Computed values

- C4H9PO4Se in Pc: r2SCAN+D3(BJ) volume 11.0 Å^3/atom
- Sc5PdZn4 in P4/mmm: PET-OMAD-S (machine-learned potential) K0 82 GPa
- Na2Mg2AsP in P-4m2: HSE06 hybrid DFT conduction-band effective mass 0.14 m_e
- Sc3TiC2 in P6_3/mmc, pressure: 6 GPa: r2SCAN meta-GGA magnetic moment per atom 0.53 μB/atom
- CmPd3 in Pm-3m, uniaxially strained by +3% along [110]: HSE06 hybrid DFT magnetic moment per atom 0.00 μB/atom
- InGaF6 in R-3: RPA@r2SCAN formation energy per atom -2.76 eV per atom
- Au4Li4Ge in I4/mmm: GGA-PBEsol volume 15.9 Å^3/atom
- FeCo7 in Fm-3m, under biaxial strain of +2% in the (001) plane: LAK magnetic moment per atom 1.97 μB/atom
- WCo4Pt in F-43m: HSE06 hybrid DFT average DOS within approximately ±0.2 eV of the Fermi level 0.534 states/eV per atom, degree of spin polarisation around EF -59.68 %, max. atomic spin moment ms 2.029 μB
- Nb2C in P-3m1: r2SCAN+rVV10 average DOS within approximately ±0.2 eV of the Fermi level 0.334 states/eV per atom, mean magnitude of the group velocity on the Fermi surface 3.307 10⁵ m/s
- AlBiO3 in C2/m, under biaxial strain of -2% in the (001) plane: GGA-PBEsol direction-averaged hole mass mh (harmonic mean) 1.308 m_e, median energy of optical transitions 6.078 eV, strain energy 5.184 meV atom⁻¹, ⟨σ∥⟩ (tension positive) -3.103 GPa
- In4N2PAs in Pmm2, at 4.5 GPa: GGA-PBEsol volume 19.6 Å^3/atom